Computed values

1. W (Im-3m), molybdenum impurity atom on the (110) facet, unreconstructed, with the step along [1-11], on the vicinal (5 4 -1) surface with terraces 11.6 Å wide, one Mo per 8.2 Å of step, with Mo as an adatom on the terrace: r²SCAN+rVV10 on rescaled PBEsol geometries Mo magnetic moment 0.0 μ_B
2. Cu (Fm-3m), Mo-Mo pair (Mo on Cu's site), 108-site supercell, 4.41 Å apart, on lattice sites 4.37 Å apart, sharing 2 host neighbours: r²SCAN Mo magnetic moment 0.00 μ_B
3. ScAl (Pm-3m), molybdenum at the scandium position: optB86b-vdW on r²SCAN geometries Mo magnetic moment 0 μ_B